Computed values

Formula & Symmetry & System & Theory & Remark & Result \\
\hline
AlB2-type NbB2 & P6/mmm & r2SCAN structure & r2SCAN + Boltzmann transport with a constant relaxation time & this method missed its lab check on Hall coefficients for a constant mean free path & ordinary R$_H$ (B ∥ a, B → 0, 295 K) -1.29 ×10⁻¹⁰ m³/C; initial slope dρ_H/dB of the ordinary Hall resistivity at 295 K for B ∥ c (negative if electron-like) -0.773 ×10⁻¹⁰ m³/C; ordinary R$_H$ at 295 K (low-field limit, directional average, negative if electron-like) -1.12 ×10⁻¹⁰ m³/C \\
amorphous gallium-zinc oxide (2:1 Ga:Zn) & - & Ga atom (neighbours O at 1.82, 1.87, 1.88 and 2.26 Å; H at 1.79 Å; nearest metal Zn at 2.90 Å; 1.76 Å from the defect) at an O vacancy holding one H (charge +1; as H on metal; the missing O was bonded to 3 Ga; nearest metals Ga at 1.8 Å, Ga at 2.0 Å, Ga at 2.3 Å, Zn at 3.2 Å and Ga at 3.3 Å) & r2SCAN & such values missed their lab check; a learned potential made the glass; the sign means little, as η is near 1 & ⁷¹Ga quadrupole coupling C_Q (eQV_zz/h) -17.1 MHz; EFG tensor asymmetry 0.99 \\
Hf5Si4 & P41212 & - & rev-vdW-DF2 & not checked against measurements & G$_f$ at 200 °C (harmonic phonon calculation) -0.773 eV/atom; G$_f$ at 300 °C (harmonic phonon calculation) -0.769 eV/atom; G$_f$ at 400 °C (harmonic phonon calculation) -0.766 eV/atom \\
reaction HCOOH* → HCO* + OH* on Ru(0001) precovered with 1.3 PhEt per nm² & - & 1.59 nm² cell, PhEt: ethylbenzene & harmonic transition-state theory on r2SCAN+rVV10//rev-vdW-DF2 & the same calculation in rev-vdW-DF2 missed its lab check on clean surfaces' barriers; any barrier to entering the layer is left out & log10 of the reactive sticking probability at 300 °C, assuming no blocking by the layer 0.0 \\
gas-phase ion-pair formation e⁻ + Ru(CO)4(thf) → Ru(CO)3(thf)⁻ + CO⁺ + e⁻ & - & thf: tetrahydrofuran & r2SCAN-D4//ωB97X-D3(BJ) & not checked against measurements & 0 K thermochemical threshold energy 14.14 eV \\
Ta/N co-substituted rutile TiO$_2$ (1 Ti-site Ta and 1 O-site N per 8 f.u.) & - & lowest arrangement found, stress-free, space group Cm & LDA & not checked against measurements & calculated bandgap 1.75 eV \\
c-C5H6 adsorbate on the (110) facet of W & - & - & r2SCAN+rVV10//rev-vdW-DF2 & the same calculation in rev-vdW-DF2 missed its lab check & E$_{ad}$ (negative = bound) -2.98 eV; formation energy relative to CH$_4$(g) and H$_2$(g) 3.78 eV \\
α-cristobalite SiO2(101) with 4.9 single silanols per nm² & - & etch step (*O)2SiF2 + H(g) → (*O)SiHF2 + *O• (H• breaking the Si-O back bond, from the Si side; once the site has reacted with 1 HF), 1.63 nm² cell & transition-state theory on r2SCAN+rVV10 & this method missed its lab check on barriers; semilocal DFT tends to lower or remove radicals' barriers & base-10 logarithm of the forward rate per unoccupied site in s⁻¹, from the gas at 1 Torr, 25 °C -32.7; base-10 logarithm of the forward rate per unoccupied site in s⁻¹, from the gas at 1 Torr, 250 °C -16.4; base-10 logarithm of the forward rate per unoccupied site in s⁻¹, from the gas at 1 Torr, 600 °C -7.8 \\